Calculated properties

Q: What does PBE0-D3(BJ)//ωB97X-D3(BJ) give for the gas-phase dissociative electron attachment e⁻ + TiCl3(dmp) → TiCl2(dmp) + Cl⁻ (dmp: 3-dimethylaminopropyl) (remark: not checked against measurements)?
A: The thermochemical threshold energy at 0 K is 0.04 eV.

Task: estimate the PBE0-D3(BJ)//ωB97X-D3(BJ) result for the gas-phase dissociative ionization e⁻ + SeMe(tBu) → Se(tBu)⁺ + CH3 + 2 e⁻ (remark: not checked against measurements).
Answer: thermochemical threshold energy at 0 K 10.94 eV

Q: What does CCSD(T)//ωB97X-D3(BJ) give for the gas-phase dissociative electron attachment e⁻ + Si(SiMe3)F3 → Si(SiMe3)F2⁻ + F (remark: not checked against measurements)?
A: The thermochemical threshold energy at 0 K is 5.32 eV.

Q: What does B2GP-PLYP-D3(BJ)//ωB97X-D3(BJ) give for the gas-phase dissociative ionization e⁻ + W(NtBu)(NMe2) → W(NtBu) + NMe2⁺ (rearranged) + 2 e⁻ (remark: not checked against measurements; a ground state's spin is unsure; spin-contaminated)?
A: The thermochemical threshold energy at 0 K is 9.24 eV.

Task: estimate the CCSD(T)//ωB97X-D3(BJ) result for the gas-phase ion-pair formation e⁻ + CrO2Et2 → CrO2Et⁻ (rearranged) + C2H5⁺ + e⁻ (remark: not checked against measurements; some of this molecule's thresholds have a large triples correction).
Answer: thermochemical threshold energy at 0 K 8.09 eV

Q: What does CCSD(T)//ωB97X-D3(BJ) give for the gas-phase dissociative ionization e⁻ + NbF2Cl3 → NbF2Cl2 + Cl⁺ + 2 e⁻ (remark: not checked against measurements; some of this molecule's thresholds have a large triples correction)?
A: The thermochemical threshold energy at 0 K is 16.15 eV.

Task: estimate the CCSD(T)//ωB97X-D3(BJ) result for the gas-phase dissociative electron attachment e⁻ + ZrCl4(PH3) → ZrCl4⁻ + PH3 (remark: not checked against measurements).
Answer: thermochemical threshold energy at 0 K -1.17 eV

Q: What does B2GP-PLYP-D3(BJ)//ωB97X-D3(BJ) give for the gas-phase dissociative ionization e⁻ + Mo(acac)3 → Mo(acac)2⁺ + acac + 2 e⁻ (acac: acetylacetonato) (remark: not checked against measurements)?
A: The thermochemical threshold energy at 0 K is 10.12 eV.

Q: What does r2SCAN-D4//ωB97X-D3(BJ) give for the gas-phase ion-pair formation e⁻ + Ru(NMe2) → Ru⁻ + NMe2⁺ (rearranged) + e⁻ (remark: not checked against measurements; an atom's spin-orbit lowering may be too small)?
A: The thermochemical threshold energy at 0 K is 7.45 eV.

Q: What does B2GP-PLYP-D3(BJ)//ωB97X-D3(BJ) give for the gas-phase dissociative ionization e⁻ + MnCp(CO)2(PH3) → Mn(CO)2(PH3) + Cp⁺ + 2 e⁻ (remark: not checked against measurements; the double hybrid and the other functionals disagree; spin-contaminated)?
A: The thermochemical threshold energy at 0 K is 14.76 eV.

Task: estimate the ωB97M-V//ωB97X-D3(BJ) result for the gas-phase dissociative ionization e⁻ + YCl3(PMe3) → YCl2(PMe3) + Cl⁺ + 2 e⁻ (remark: not checked against measurements).
Answer: thermochemical threshold energy at 0 K 18.82 eV

Task: estimate the B2GP-PLYP-D3(BJ)//ωB97X-D3(BJ) result for the gas-phase dissociative ionization e⁻ + TeMe(OtBu) → TeMe⁺ + OtBu + 2 e⁻ (remark: not checked against measurements).
Answer: thermochemical threshold energy at 0 K 10.54 eV

Q: What does CCSD(T)//ωB97X-D3(BJ) give for the gas-phase ion-pair formation e⁻ + Se(NH2)(NEt2) → Se(NH2)⁻ + NEt2⁺ (rearranged) + e⁻ (remark: not checked against measurements)?
A: The thermochemical threshold energy at 0 K is 5.72 eV.

Task: estimate the B2GP-PLYP-D3(BJ)//ωB97X-D3(BJ) result for the gas-phase dissociative ionization of the Co(CO)2(NO)–pyridine complex to Co(CO)2(NO)⁺, free neutral pyridine and 2 electrons (py: pyridine) (remark: not checked against measurements).
Answer: thermochemical threshold energy at 0 K 8.52 eV

Task: estimate the ωB97M-V//ωB97X-D3(BJ) result for the gas-phase dissociative ionization e⁻ + In(OH)(Me-amd)2 → In(Me-amd)2 + OH⁺ + 2 e⁻ (Me-amd: N,N'-dimethylacetamidinato) (remark: not checked against measurements).
Answer: thermochemical threshold energy at 0 K 16.92 eV

Q: What does CCSD(T)//ωB97X-D3(BJ) give for the gas-phase dissociative electron attachment e⁻ + PCl2(NHtBu) → PCl(NHtBu)⁻ + Cl (remark: not checked against measurements)?
A: The thermochemical threshold energy at 0 K is 2.14 eV.

Task: estimate the B2GP-PLYP-D3(BJ)//ωB97X-D3(BJ) result for the gas-phase dissociative electron attachment e⁻ + NbCl4(NEtMe) → NbCl4⁻ + NEtMe (remark: not checked against measurements).
Answer: thermochemical threshold energy at 0 K 0.27 eV

Q: What does B2GP-PLYP-D3(BJ)//ωB97X-D3(BJ) give for the gas-phase dissociative ionization e⁻ + Co(CO)2(NO)(thf) → Co(CO)(NO)(thf) + CO⁺ + 2 e⁻ (thf: tetrahydrofuran) (remark: not checked against measurements)?
A: The thermochemical threshold energy at 0 K is 15.71 eV.

Q: What does B2GP-PLYP-D3(BJ)//ωB97X-D3(BJ) give for the gas-phase dissociative ionization e⁻ + NbF5(NMe3) → NbF5⁺ + NMe3 + 2 e⁻ (remark: not checked against measurements)?
A: The thermochemical threshold energy at 0 K is 14.63 eV.

Q: What does B2GP-PLYP-D3(BJ)//ωB97X-D3(BJ) give for the gas-phase dissociative ionization e⁻ + Fe(CO)3(NCMe) → Fe(CO)2(NCMe)⁺ (rearranged) + CO + 2 e⁻ (NCMe: acetonitrile) (remark: not checked against measurements; spin-contaminated)?
A: The thermochemical threshold energy at 0 K is 7.21 eV.

Q: What does r2SCAN-D4//ωB97X-D3(BJ) give for the gas-phase dissociative ionization e⁻ + Sb(NEtMe)2(OH) → Sb(NEtMe)(OH)⁺ + NEtMe + 2 e⁻ (remark: not checked against measurements)?
A: The thermochemical threshold energy at 0 K is 8.39 eV.

Task: estimate the B2GP-PLYP-D3(BJ)//ωB97X-D3(BJ) result for the gas-phase dissociative ionization e⁻ + ZrCl3(dmae) → ZrCl2(dmae)⁺ + Cl + 2 e⁻ (dmae: 2-dimethylaminoethoxo) (remark: not checked against measurements).
Answer: thermochemical threshold energy at 0 K 10.60 eV

Task: estimate the r2SCAN-D4//ωB97X-D3(BJ) result for the Co(CF3)(CO)2⁺ + CO + 2e⁻ channel in electron ionization of gas-phase Co(CF3)(CO)3 (remark: not checked against measurements; a ground state's spin is unsure).
Answer: thermochemical threshold energy at 0 K 9.65 eV

Q: What does PBE0-D3(BJ)//ωB97X-D3(BJ) give for the gas-phase ion-pair formation e⁻ + Co(C2Me2)(CO)2(NO) → Co(C2Me2)(CO)2⁺ + NO⁻ + e⁻ (C2Me2: 2-butyne) (remark: not checked against measurements)?
A: The thermochemical threshold energy at 0 K is 7.62 eV.